With DFT (PBE), we obtain for neutral Ta on the W site (Ta_W) in hexagonal Ta2WMoN4 [P-6m2, hexagonal] (32 atoms per supercell, pure elements as reference) a formation energy E_f of -1.99 eV.
Calculations on monoclinic W5Mo2 [C2/m, monoclinic] with DFT (PBE) yield a density of electronic states g(E) within roughly 0.2 eV on either side of the Fermi level of 0.510 states/eV per atom.
Calculations on O on the C site (O_C) in rhombohedral HfZrC2 [R-3m, rhombohedral] (1/14 substitution) with SCAN yield a density of electronic states g(E) within roughly 0.4 eV on either side of the Fermi level of 0.138 states/eV per atom.
Calculations on rhombohedral TiSn3O8 [R-3, rhombohedral] with DFT (PBE) yield an E_form of -1.83 eV/atom.
With rev-vdW-DF2, we obtain for I on the S site (I_S) (site 2 of 4) in rhombohedral GeSb2S4 [R3m, rhombohedral] (1/16 substitution) a substitutional energy of 0.51 eV.
Calculations on the (110) surface plane of diamond (C) (H-terminated 3.8 Å slab) with DFT (PBE) yield an electron affinity (EA) of 1.10 eV.
With HSEsol, we obtain for the (11-20) surface of Hg2SeTe [R3m] (9.0 Å film) a computed Eg^dir of 1.175 eV.
Calculations on simple cubic Ge with DFT-LDA yield a density of electronic states g(E) within roughly 0.4 eV on either side of the Fermi level of 0.451 states/eV per atom.
Calculations on Ti2InC [P63/mmc] with PET-MAD-S 1.6 (machine-learned potential) yield an E_form of -0.83 eV/atom.
Calculations on a neutral Sr vacancy defect (Vac_Sr) (7-fold site) in orthorhombic Sr3GaP3 [Cmce, orthorhombic] (supercell of 28 atoms) with PBE+D3(BJ) (remark: doubtful: the moment doesn't fit the electron count, so bands are partly filled on this k-mesh) yield a total spin magnetic moment of the cell of 1 Bohr magnetons and a maximum spin magnetic moment on a single atom of 0.054 Bohr magnetons.
With r²SCAN+rVV10, we obtain for the (11-20) hexagonal InCu2Sb surface [P-6m2, hexagonal] (thickness t = 6.3 Å) a density of electronic states g(E) within roughly 0.2 eV on either side of the Fermi level of 0.515 states/eV per atom.
Calculations on neutral Ga on the Mn site (Ga_Mn) in cubic MnGa4 [Im-3m, cubic] (supercell of 30 atoms) with DFT (PBE) yield a density of electronic states g(E) within roughly 0.4 eV on either side of the Fermi level of 0.418 states/eV per atom, a spin polarization ratio near the Fermi energy of 7.99 %, a total spin magnetic moment of the cell of 2.011 Bohr magnetons and a maximum spin magnetic moment on a single atom of 1.165 Bohr magnetons.
With DFT (PBEsol), we obtain for Zn on the Pt site (Zn_Pt) in L12 PtAu3 [Pm-3m, cubic] (1/8 substitution) (remark: doubtful) a substitutional energy of -0.99 eV.
With DFT (PBE), we obtain for orthorhombic TiGeSi [F222, orthorhombic] a cell volume per atom of 15.1 Å³ per atom.
Calculations on Pb2SSe [P4/mmm] with PET-OMat-S (machine-learned potential) yield a cell volume per atom of 28.6 Å³ per atom.
Calculations on the (010) orthorhombic YScInN3 surface [Imm2, orthorhombic] (thickness t = 9.4 Å) with DFT (PBEsol) yield an ionization energy of 3.93 eV.
With revPBE+D3(BJ), we obtain for cubic In4Sb3P [P-43m, cubic] a cell volume per atom of 32.4 Å³ per atom.
Calculations on the (100) orthorhombic MgCu2O3 surface [Pmmn, orthorhombic] (thickness t = 8.1 Å) with DFT (PBE) yield a maximum spin magnetic moment on a single atom of 0.064 Bohr magnetons.
With BLYP, we obtain for cubic Sc2ZnAl [Fm-3m, cubic] (remark: doubtful: it includes the strain energy of another functional's geometry) an E_form of -0.44 eV/atom.
With DFT (PBEsol), we obtain for orthorhombic Hf2NbN3 [Immm, orthorhombic] a density of electronic states g(E) within roughly 0.4 eV on either side of the Fermi level of 0.326 states/eV per atom.
Calculations on the (100) surface of TiBrCl [P4/nmm] (9.2 Å film) with DFT (PBEsol) (remark: doubtful: the cells may differ in a second way, such as a distortion that only some of them made, so their differences needn't come from the stated change) yield an ionization energy of 3.76 eV.
With DFT (PBEsol), we obtain for a neutral O interstitial in Sc3In2N5 [C2/m] (30-atom cell) a computed largest gap near EF of 1.135 eV and a computed ε(lowest unoccupied) − ε(highest occupied) of 1.135 eV.
With DFT (PBEsol), we obtain for the (110) L21 Co2ZnGe surface (thickness t = 8.0 Å) a density of electronic states g(E) within roughly 0.2 eV on either side of the Fermi level of 0.829 states/eV per atom.
With PW91, we obtain for Sb substituting for W in a sheet of WSeTe (1 in 12) (remark: doubtful) a total spin magnetic moment of the cell of 1 Bohr magnetons.